Calculated properties

formula	symmetry	system	functional	remark	result
N3Nb2Zr	P-6m2, #187	S substitutional on N (site 1 of 3), 1 in 24	HSE06	-	substitution energy E_sub 3.0 eV
GeSi7Sn8	P-4, #81	neutral Si interstitial, 32-atom cell	evGW0@r²SCAN	doubtful	calculated highest occupied to lowest unoccupied eigenvalue gap 0.195 eV
Pb5S2Se3	Immm	-	HSEsol	doubtful	orientationally averaged effective hole mass (harmonic average) 0.132 m_e
Pd2NiTe4	C2/m	(001) surface, 11.6 Å film	HSE06	-	E_vac − E_F 4.9 eV
In3Mg12Rh	P4/mmm, #123	-	r²SCAN+rVV10	doubtful: it includes the strain energy of another functional's geometry	formation enthalpy -0.1 eV/atom
Ba5Ga5Si	P-6m2, #187	-	BEEF-vdW	doubtful	mean density of states in a window of roughly ±0.4 eV centred on E_F 0.412 states/eV per atom
CCoTb	P4_2/mmc, #131	neutral Co vacancy, 24-atom cell, from the pure elements	PET-OMat-S (machine-learned potential)	-	defect formation enthalpy ΔH_f 2.5 eV
CoFeNi3	I4mm, #107	-	PBEsol+DMFT	-	largest persistent d-electron local moment in the paramagnet 2.150 Bohr magnetons; max. d-shell μ_inst 2.575 Bohr magnetons
In2Rh	Fm-3m, #225	(111) surface, 10.9 Å film	PBEsol	-	E_vac − E_F 4.1 eV
Br6Cs2Ta	P-3m1, #164	-	PET-OMat-S (machine-learned potential)	without LO-TO splitting	highest Γ-point phonon frequency 195 1/cm
CSi11	P-4m2, #115	neutral Si vacancy (site 5 of 6), 48-atom cell, Si-rich	r²SCAN	-	defect formation enthalpy ΔH_f 3.4 eV
SrHOCl	P63mc	(11-20) surface, 10.3 Å film	r²SCAN+D4	-	E_vac − E_CBM 1.2 eV
TiZn4Zr5	P4/mmm, #123	(110) surface, 6.9 Å film	HSE12	-	mean density of states in a window of roughly ±0.2 eV centred on E_F 0.687 states/eV per atom
CuRh3	P-6m2, #187	(11-20) surface, 8.0 Å film	HSE06	-	mean density of states in a window of roughly ±0.2 eV centred on E_F 0.885 states/eV per atom
HgTi	P4/mmm, #123	(110) surface, 12.7 Å film	r²SCAN	-	magnetization M 0.7 Bohr magnetons per atom
SrTe3	P-42_1m, #113	-	mTASK	-	threshold energy for strong absorption (10 per micrometer) 2.073 eV; reflectivity R(λ = 589 nm) 37.89 %; n(589 nm) 4.124; extinction coefficient at 589 nm 0.551; n(193 nm) 1.793; extinction coefficient at 193 nm 1.630